DFT results

formula, symmetry, case, functional, result
FeCo2(101) surface, I4/mcm, 3.4 Å thick film, MACE-MPA-0 (machine-learned potential), surface energy σ 1.83 J/m²
Al2Ga2As3Sb, P3m1, -, r2SCAN, calculated largest spacing between adjacent energy levels near the Fermi level 0.312 eV; calculated E_LUMO − E_HOMO 0.312 eV